Relaxed structures from a DFT study of Ge on Si's site next to a vacancy of N in Si3N4 (P63/m); on the N site with 3 Si at 1.73 Å

They can include metastable forms, forms that only their symmetry keeps from distorting, and reference structures, such as a clean host or a free molecule. Many lattices were held, and may come from another functional. Learned potentials proposed many of the starting structures, and made any amorphous part.

A supercell with the defect (1 Ge, 95 N and 71 Si atoms, charge +3), relaxed in r2SCAN:
167
Lattice="0 -13.173 0 11.4082 -6.5865 0 -3.8027 6.5865 11.6245" pbc="T T T"
N 8.6 -15.33 0.727
Ge 6.009 -14.404 0.725
Si 10.032 -14.318 0.728
Si 1.848 -13.933 0.727
N 5.157 -12.871 0.724
N 1.358 -11.227 0.727
N 8.954 -11.221 0.726
Si -0.227 -10.491 0.728
Si 7.384 -10.491 0.724
N -0.005 -8.78 0.729
N 7.604 -8.785 0.723
N 4.817 -8.73 0.725
Si 1.589 -8.117 0.725
Si 9.192 -8.125 0.728
Si 6.236 -7.741 0.724
N 1.437 -6.376 0.725
N 9.053 -6.402 0.729
N 5.201 -4.658 0.725
Si 3.544 -4.599 0.724
N 0.97 -2.166 0.727
N 10.388 -17.575 2.184
Si 7.913 -15.917 2.227
N 10.002 -13.382 2.184
N 2.323 -13.323 2.197
Si 5.166 -11.95 2.223
Si 9.782 -11.664 2.183
Si 2.208 -11.561 2.212
N 6.586 -10.989 2.185
N 3.795 -10.934 2.18
Si 4.017 -9.215 2.182
N 2.419 -8.553 2.177
N 10.023 -8.567 2.186
N 6.206 -6.799 2.181
Si 1.304 -5.471 2.208
Si 9.022 -5.468 2.185
Si 6.063 -5.091 2.214
N 2.775 -4.491 2.193
N -0.025 -4.401 2.167
N 7.638 -4.425 2.169
Si 0.169 -2.701 2.215
N 6.329 -15.168 2.276
N 3.801 -2.193 3.487
N 5.186 -12.958 3.625
N 8.974 -11.21 3.637
Si 7.397 -10.495 3.645
N 0.004 -8.781 3.638
N 7.606 -8.784 3.636
N 4.819 -8.748 3.634
Si 1.591 -8.118 3.643
Si 9.193 -8.112 3.648
Si 6.23 -7.745 3.643
N 1.385 -6.396 3.644
N 9.031 -6.389 3.64
N 5.198 -4.605 3.624
Si 3.615 -3.916 3.625
N 1.021 -2.198 3.624
Si 2.404 -1.167 3.627
N 8.671 -15.374 3.66
Si 5.388 -14.674 3.654
Si 10.047 -14.321 3.652
N 1.368 -11.173 3.65
Si -0.224 -10.487 3.651
Si 5.182 -12.012 5.099
Si 2.211 -11.653 5.093
N 3.8 -10.977 5.082
N 6.584 -10.999 5.087
Si 4.014 -9.259 5.086
N 2.429 -8.558 5.086
N -1.403 -6.79 5.098
N 6.202 -6.788 5.084
Si 1.383 -5.429 5.088
Si 8.991 -5.432 5.091
Si -1.591 -5.068 5.09
Si 6.021 -5.069 5.096
N 0.003 -4.391 5.078
N 2.793 -4.406 5.062
N 7.608 -4.389 5.081
Si 0.207 -2.678 5.097
Si 7.82 -2.675 5.1
N -1.372 -1.975 5.089
N 6.228 -1.964 5.085
N 2.394 -0.212 5.066
N -1.02 2.18 5.098
N 8.624 -15.343 6.547
N 5.207 -12.969 6.54
N 1.373 -11.208 6.541
N 8.979 -11.209 6.538
Si -0.208 -10.498 6.548
Si 7.396 -10.498 6.539
N 4.821 -8.758 6.532
N 7.607 -8.782 6.539
Si 1.594 -8.102 6.533
Si 9.198 -8.106 6.54
Si -1.381 -7.74 6.55
Si 6.227 -7.741 6.536
N 1.414 -6.378 6.535
N 9.022 -6.379 6.54
N 5.179 -4.613 6.536
Si 3.596 -3.913 6.528
N 1.024 -2.177 6.536
N 3.804 -2.196 6.501
Si 5.395 -1.517 6.542
Si 2.422 -1.156 6.53
N 0.002 -8.78 6.574
Si 5.187 -12.019 7.99
N 3.804 -10.977 7.998
N 6.585 -11 7.987
Si 4.019 -9.262 7.976
N 2.425 -8.553 7.99
N -1.405 -6.798 8.014
N 6.197 -6.788 7.986
Si 1.38 -5.423 7.976
Si -1.593 -5.065 7.984
Si 6.014 -5.067 7.986
N -0.001 -4.39 7.994
N 2.783 -4.41 7.98
N 7.608 -4.39 7.997
Si 0.211 -2.672 7.986
Si 7.812 -2.678 7.986
N -1.37 -1.969 7.989
N 6.231 -1.975 7.99
N 2.4 -0.205 7.982
Si -2.42 1.157 7.984
Si 2.219 1.515 7.98
N -1.012 2.184 8.013
Si 7.38 -10.485 9.43
N 4.869 -8.789 9.418
N 7.609 -8.779 9.449
Si 1.586 -8.088 9.42
Si 6.243 -7.734 9.428
N 1.386 -6.371 9.448
N -2.435 -4.585 9.428
N 5.171 -4.621 9.44
Si 3.595 -3.909 9.426
N 1.017 -2.163 9.439
N 3.802 -2.197 9.428
Si -2.211 -1.531 9.431
Si 5.389 -1.525 9.432
Si 2.426 -1.159 9.427
N -2.419 0.191 9.43
N 5.225 0.197 9.441
Si -0.188 2.67 9.449
Si -1.397 -7.753 9.451
N 1.394 1.978 9.451
N -2.782 4.39 9.456
N 0 -8.78 9.589
N 2.526 -8.582 10.8
Si 1.363 -5.364 10.85
Si 5.219 -12.055 10.897
N 3.835 -11.012 10.91
N 6.585 -10.989 10.898
Si 4.111 -9.331 10.852
N 6.198 -6.795 10.897
N -1.479 -6.736 10.881
Si 5.979 -5.076 10.894
Si -1.595 -4.973 10.865
N 2.783 -4.402 10.887
N 7.58 -4.4 10.91
N -0.008 -4.347 10.895
Si 7.774 -2.701 10.865
Si 0.214 -2.628 10.892
N -1.382 -1.965 10.898
N 6.219 -1.98 10.893
N 2.403 -0.214 10.89
Si -2.499 1.115 10.866
Si 2.26 1.495 10.861
N -1.028 2.095 10.881
